Simulation summary

1. ordered Sn$_{0.5}$Ge$_{0.25}$Si$_{0.25}$O$_{2}$ [Pm], under biaxial strain of +1.5% in the (001) plane, other dimensions fixed: PBE hole mass (harmonic mean over directions) 1.644 m_e, energy relative to the unstrained cell 6.234 meV/atom, mean in-plane stress, positive in tension 6.528 GPa
2. ordered W$_{0.75}$Mo$_{0.25}$Se$_{2}$ [Pmm2]: SCAN hole mass (harmonic mean over directions) 0.907 m_e
3. ordered Al$_{1.5}$Ga$_{0.5}$O$_{3}$ [R$\bar{3}$], +1% (0001) biaxial strain: PBEsol hole mass (harmonic mean over directions) 1.786 m_e, energy relative to the unstrained cell 2.694 meV/atom, mean in-plane stress, positive in tension 5.187 GPa
4. ZnCd$_{2}$Te$_{3}$ [Cm], +1% [001] uniaxial strain: PBE hole mass (harmonic mean over directions) 0.146 m_e, energy relative to the unstrained cell 0.389 meV/atom, uniaxial stress, positive in tension 0.433 GPa